Crystal	Symmetry	System	Theory	Remark	Result
(10-10) ScCoGe surface	#189	5.5 Å slab	DFT (r2SCAN)	-	electronic density of states near the Fermi level (within about 0.2 eV) 0.626 states/eV per atom; spin polarization P close to the Fermi level -2.13 %; largest local spin magnetic moment μ_spin 1.855 μ_B
lithium ytterbium oxide	-	slab cut parallel to the (001) plane, ≈7-Å-thick layer	DFT (PBEsol)	4f levels left out	electronic density of states near the Fermi level (within about 0.2 eV) 2.120 states/eV per atom